Computed values

a substrate-free ultrathin film of anatase-type TiO2 (parent space group I41/amd, (101) orientation, 6 cation layers) (unpassivated slab, 2×1 in-plane supercell, 1 Zn in place of Ti and 1 missing O per 39 Å², dopants in the second cation plane) was studied in r2SCAN+rVV10 (remark: this method missed its lab check), where its dopant segregation energy referenced to the mid-film site, negative when segregation is favored equals -0.180 eV per Zn.